First-principles data

migration of Zn along a Σ3 [1-10](112) symmetric tilt grain boundary in fcc-Rh by DFT-PBEsol (remark: the same calculation in r2SCAN missed its lab check; may depend on the cell's width) → activation energy for migration of the Zn interstitial or interstitialcy along [11-1] 1.39 eV